Calculated properties

AcBr2I (space group Cmcm), +1% uniaxial strain along [010]
functional: r2SCAN meta-GGA
static dielectric constant κ: 10.0

YNaAs<sub>2</sub>O<sub>7</sub> (space group C2)
functional: DFT (PBEsol)
volume: 14.4 A^3/atom

GaInAsP (space group P-4m2), -0.75% [001] uniaxial strain
functional: HSE06 hybrid DFT
calculated bandgap energy: 1.20 eV

Ni<sub>2</sub>RuMo (space group I4/mmm)
functional: r2SCAN meta-GGA
enthalpy of formation: 0.03 eV/atom